Relaxed structures from a DFT study of MoOBr3 adsorbed on Si-terminated Mo5Si3(110)

They can include metastable forms and reference structures, such as a clean host or a free molecule. Learned potentials proposed many of the starting structures, and made any amorphous part.

A slab (Br3Mo31OSi24), relaxed in rev-vdW-DF2 with the first 21 atoms held:
59
Lattice="10.0396 0 0 -0.743 10.012 0 0 0 22.5" pbc="T T F"
Si 9.141 0.834 6
Si 7.344 2.503 6
Si 5.547 4.172 6
Si 3.75 5.84 6
Si 1.953 7.509 6
Si 0.156 9.178 6
Mo 6.842 0.161 7.01
Mo 1.4 1.508 7.01
Mo 3.248 3.498 7.01
Mo 7.846 4.845 7.01
Mo -0.346 6.835 7.01
Mo 4.251 8.183 7.01
Si 4.121 0.834 7.129
Si 0.527 4.172 7.129
Si 6.973 7.509 7.129
Mo 8.93 2.409 8.058
Mo 5.758 2.597 8.058
Mo 5.335 5.746 8.058
Mo 2.164 5.935 8.058
Mo 1.741 9.083 8.058
Mo 8.61 9.272 8.058
Mo 5.01 0.007 9.449
Si 0.759 0.835 9.384
Si 7.451 0.844 9.407
Mo 3.217 1.652 9.433
Mo 1.415 3.34 9.434
Si 3.889 4.155 9.397
Si 7.214 4.159 9.373
Mo -0.361 4.987 9.398
Mo 7.851 6.682 9.41
Si 0.275 7.514 9.371
Si 3.616 7.51 9.371
Mo 6.075 8.329 9.436
Mo 2.161 5.902 10.708
Mo 8.567 9.277 10.731
Mo 8.956 2.374 10.772
Mo 5.779 2.61 10.761
Mo 5.309 5.785 10.765
Mo 1.735 9.09 10.758
Mo 7.884 4.848 11.7
Mo -0.346 6.831 11.706
Si 4.103 0.86 11.754
Mo 1.374 1.497 11.824
Mo 3.154 3.474 11.817
Si 0.471 4.21 11.778
Si 7.027 7.452 11.785
Mo 4.237 8.163 11.787
Mo 6.842 0.107 11.872
Si 9.14 0.778 12.831
Si 5.679 4.302 12.802
Si 3.656 5.83 12.773
Si 1.914 7.475 12.762
Si 0.124 9.129 12.777
Si 7.437 2.558 12.854
Mo 5.259 1.91 13.755
Br 2.381 2.424 14.124
Br 4.99 9.255 14.064
O 5.223 3.86 14.318
Br 5.808 1.624 16.193

A slab (Br3Mo31OSi24), relaxed in rev-vdW-DF2 with the first 21 atoms held:
59
Lattice="10.0396 0 0 -0.743 10.012 0 0 0 22.5" pbc="T T F"
Si 9.141 0.834 6
Si 7.344 2.503 6
Si 5.547 4.172 6
Si 3.75 5.84 6
Si 1.953 7.509 6
Si 0.156 9.178 6
Mo 6.842 0.161 7.01
Mo 1.4 1.508 7.01
Mo 3.248 3.498 7.01
Mo 7.846 4.845 7.01
Mo -0.346 6.835 7.01
Mo 4.251 8.183 7.01
Si 4.121 0.834 7.129
Si 0.527 4.172 7.129
Si 6.973 7.509 7.129
Mo 8.93 2.409 8.058
Mo 5.758 2.597 8.058
Mo 5.335 5.746 8.058
Mo 2.164 5.935 8.058
Mo 1.741 9.083 8.058
Mo 8.61 9.272 8.058
Mo 4.994 0.02 9.429
Si 0.785 0.837 9.403
Si 7.473 0.822 9.366
Mo 3.236 1.669 9.447
Si 3.867 4.175 9.392
Si 7.231 4.176 9.402
Mo -0.371 5.022 9.4
Mo 7.858 6.695 9.434
Si 0.272 7.526 9.381
Si 3.626 7.509 9.368
Mo 6.082 8.336 9.406
Mo 1.407 3.361 9.45
Mo 8.906 2.406 10.697
Mo 5.748 2.583 10.732
Mo 5.358 5.732 10.726
Mo 2.147 5.977 10.748
Mo 1.756 9.11 10.718
Mo 8.643 9.251 10.764
Mo 6.824 0.14 11.709
Si 0.484 4.25 11.706
Mo 4.254 8.2 11.712
Si 4.119 0.843 11.839
Mo 1.359 1.468 11.828
Mo 3.287 3.581 11.797
Mo -0.346 6.839 11.822
Si 6.922 7.558 11.764
Mo 7.871 4.889 11.892
Si 9.048 0.759 12.836
Si 7.287 2.427 12.78
Si 5.529 4.211 12.774
Si 3.771 5.9 12.766
Si 1.99 7.56 12.785
Si 0.21 9.195 12.821
O 1.543 3.246 12.907
Mo 9.598 2.992 13.677
Br 8.844 5.79 14.155
Br 7.393 2.622 15.201
Br 0.794 2.631 15.803
